Computed values

- Zr2CO (space group P4/mmm, #123): RPA@r2SCAN (remark: doubtful: the cell and its end members may not have kept one structure) energy of mixing from ZrC and ZrO in the Fm-3m structure -149.4 meV/atom
- Zr4CO3 (space group Pm-3m): DFT (PBEsol) (remark: doubtful: the cell and its end members may not have kept one structure) energy of mixing from ZrC and ZrO in the Fm-3m structure -89.51 meV/atom